Calculations on a neutral vacant niobium site (site 1 of 5) in Nb14WFe (P4/mmm) (32-atom cell, μi = μi(pure element)) with PBEsol yield an E_f of 3.09 eV.
With HSE06, we obtain for a neutral native selenium interstitial in Y8Si3Te3Se (R-3m) (30-atom cell, μi = μi(pure element)) (remark: doubtful: it includes the strain energy of another functional's geometry) an E_f of -4.92 eV.
With HSE06, we obtain for a neutral native cesium interstitial in CsCaN3O6 (R3) (44-atom cell, μi = μi(pure element)) (remark: doubtful: it includes the strain energy of another functional's geometry) an E_f of 2.77 eV.
With TM, we obtain for a neutral native oxygen interstitial in fluorite plutonium dioxide (Pu-rich limit, 24-atom supercell) (remark: doubtful: it includes the strain energy of another functional's geometry) an E_f of 5.17 eV.